First-principles data

With r²SCAN, we obtain for the (111) surface plane of trinickel silicide (Ni3Si) (Pm-3m, #221) (Cu₃Au-type (L1₂) slab, 16.0 Å thick, 1×1 lateral cell, relaxed, interlayer spacing at the cut 2.00 Å, Ni and Si both in the top layer on each side, Si atom at a depth of 1.98 Å below the top atom) (remark: r2SCAN probably overstates the clean faces' magnetism) an outward displacement from the bulk site of 0.02 Å, a lateral displacement from the bulk site of 0.00 Å, a Bader charge of 0.55 e, a shortest Si-Ni distance of 2.407 Å and an atomic magnetic moment of 0.00 μB.

Calculations on the (101) surface of TaAl3 (I4/mmm) (D022 structure, 17.5 Å slab, relaxed in the 1×1 cell, cut between atomic planes 0.87 Å apart, with Al outermost on both sides, on one of the slab's two faces, for the outermost Al atom) with r²SCAN (remark: r2SCAN probably overstates the clean faces' magnetism) yield an outward displacement from the bulk site (the lower of its 2 distinct values) of -0.08 Å, an outward displacement from the bulk site (the higher of its 2 distinct values) of -0.07 Å, a lateral displacement from the bulk site (the lower of its 2 distinct values) of 0.01 Å, a lateral displacement from the bulk site (the higher of its 2 distinct values) of 0.21 Å, a Bader charge (the lower of its 2 distinct values) of 0.17 e and a Bader charge (the higher of its 2 distinct values) of 0.21 e.

Calculations on the (10-11) surface of LiNbO3 (R3c) (LiNbO3-type structure, 16.9 Å slab, relaxed in the 1×1 cell, a corrugated cut whose sides interlock by 0.60 Å, with O outermost on both sides, on one of the slab's two faces, for the Li atom 0.26 Å below the outermost atom) with r²SCAN (remark: may depend on the slab's thickness; the slab may have begun to change phase, so it may depend on the thickness) yield an outward displacement from the bulk site of -0.42 Å, a lateral displacement from the bulk site of 1.51 Å, a Bader charge of 0.90 e and a shortest Li-O distance of 1.835 Å.

Calculations on the loosely packed step along the [11-2] direction on the (111) facet of cobalt (Co) (Fm-3m, #225) (8-fold coordinated Co atom (neighbors within 2.94 Å) on the stepped (132) surface with 4.9 Å wide terraces and unreconstructed single-layer steps) with PBEsol yield an outward displacement from the bulk site (normal to the vicinal surface) of -0.08 Å, a mean change in its bond lengths from the bulk of -1.7 %, a centre of its occupied d states (relative to the Fermi level) of -2.05 eV and an atomic magnetic moment of 1.74 μB.